Simulation summary

| Compound | Space group | System | Theory | Remark | Principal ¹⁷O hyperfine value (smallest in size) [MHz] | Principal ¹⁷O hyperfine value (middle in size) [MHz] | Principal ¹⁷O hyperfine value (largest in size) [MHz] | Core-polarization part of the isotropic ¹⁷O hyperfine coupling [MHz] |
|---|---|---|---|---|---|---|---|---|
| ZrHfO4 | Pc, No. 7 | H_i–Al_Hf complex, polar orthorhombic phase, Hf and Zr in alternate (001) planes, charge +1, spin 1/2, about C1 symmetry, nucleus: O with 1 H at 0.98 Å, 1 Al at 1.94 Å, 1 Zr at 2.43 Å and 1 Hf at 2.59 Å, 2.48 Å from the atom with the most spin | DFT-HSE06 | a lower, rearranged state exists | -11.5 | -11.8 | -46.0 | 9.13 |
| monoclinic ZrO2 | P21/c | C on O's site next to Sc on Zr's site, charge +1, spin 1, on the O site with 3 Zr at a mean 2.09 Å, about C1 symmetry, nucleus: O with 4 Zr at 2.12 to 2.33 Å, 2.59 Å from the atom with the most spin | DFT-HSE06 | - | -8.44 | -8.59 | -16.8 | 1.84 |
| monoclinic HfO2 | P21/c | Lu on Hf's site next to S on O's site, charge 0, spin 1/2, on the O site with 3 Hf at a mean 2.08 Å, about C1 symmetry, nucleus: O with 3 Hf at 2.08 to 2.15 Å, 2.57 Å from the atom with the most spin | DFT-HSE06 | this charge is never the stable one | -2.02 | -2.27 | -17.1 | 3.89 |
| monoclinic Ga2O3 | - | Sn_Ga–N_O complex, charge +1, spin 1/2, on the Ga site with 6 O at a mean 2.00 Å and the O site with 3 Ga at a mean 1.87 Å, about Cs symmetry, nucleus: O with 3 Ga at 1.82 to 1.95 Å, 2.93 Å from the atom with the most spin, mean of 2 alike | DFT-HSE06 | - | 1.13 | 1.25 | -5.95 | 1.73 |
| quartz (SiO2) | P3221, No. 154 | Zr_Si–Ga_Si complex, charge 0, spin 1/2, about C1 symmetry, nucleus: O with 1 Ga at 1.93 Å and 1 Zr at 2.05 Å, with the most spin | DFT-HSE06 | HSE06, which gave the structure, may spread the hole too far | 76.9 | 78.2 | -277 | 101 |
| α-Al2O3 | R-3c | Mg on Al's site next to Si on Al's site, charge +1, spin 1/2, about C1 symmetry, nucleus: O with 3 Al at 1.87 to 2.05 Å and 1 Mg at 2.33 Å, with the most spin | DFT-HSE06 | - | 60.1 | 60.4 | -270 | 92.5 |
| MgO | - | Li_Mg–B_Mg complex, charge +1, spin 1/2, about Cs symmetry, nucleus: O with 5 Mg at 2.13 to 2.20 Å, with the most spin | DFT-HSE06 | HSE06, which gave the structure, may spread the hole too far | 71.6 | 71.7 | -270 | 95.6 |